rhombohedral Al3 Ga4 P3 Sb4 (R3m); HISS; volume: 24.8 Å³ per atom